Computed values

At the WC level, Au1 Na1 Te2 in C2/m (biaxially strained by -1% in the (001) plane) (remark: doubtful: it relaxed to a cell whose proportions differ from the given one's by over 8%) shows a V/N of 30.5 Å^3/atom.
At the DFT-r2SCAN level, Nb2Ga3Si in Fddd shows a V/N of 15.8 Å^3/atom.
According to DFT-PBEsol, Cd2 S1 Se2 Zn1 in Cmc2<sub>1</sub> ([100] axis strained uniaxially by -2.4%) has a V/N of 24.7 Å^3/atom.
At the SevenNet-0 (machine-learned potential) level, Ca1 Pt1 Sb2 in P4/nmm shows a V/N of 24.9 Å^3/atom.
At the DFT-HSE06 level, Ga1 Mg1 Pd6 in P4/mmm shows a V/N of 15.0 Å^3/atom.
According to DFT-r2SCAN, β1-Cu<sub>3</sub>Al in Fm-3m (biaxially strained by +1.5% in the (110) plane) has a V/N of 12.3 Å^3/atom.
According to DFT-r2SCAN, Pd4 Ta1 V3 in Amm2 has a V/N of 14.8 Å^3/atom.
According to EAM (force field), MgZrNi2 in Fm-3m has a V/N of 16.0 Å^3/atom.